compound; system; functional; remark; smallest-magnitude principal value of the ⁶⁹Ga hyperfine tensor [MHz]; ⁶⁹Ga A-tensor eigenvalue of intermediate magnitude [MHz]; largest-magnitude principal value of the ⁶⁹Ga hyperfine tensor [MHz]
α-gallium(III) nitride; V_{Ga}–Si_{Ga}, charge -1, spin 1/2, about C1 symmetry, nucleus: Ga with 4 N at 1.92 to 1.96 Å, 1.92 Å from the atom with the most spin, the higher in isotropic coupling's size of 2 such; HSE06 hybrid DFT; the isotropic part lacks core polarization; -99.9; -103; -104